* elementary step CH3F* + * → CH3* + F* on Ru(0001): optB88-vdW//rev-vdW-DF2 (remark: the same calculation in rev-vdW-DF2 missed its lab check) activation barrier from the adsorbed reactant 1.52 eV, energy of the transition state relative to the gas-phase reactant 1.19 eV
* SiI(CH3)3* dissociation into SiI(CH3)2* and CH3* on Mo(110): optB88-vdW//rev-vdW-DF2 (remark: the same calculation in rev-vdW-DF2 missed its lab check; the path may rise further; only an estimate, as no saddle converged; further bonds break past the saddle; the top lies below the separated reactants or products) activation barrier from the adsorbed reactant 0.40 eV, energy of the transition state relative to the gas-phase reactant -0.77 eV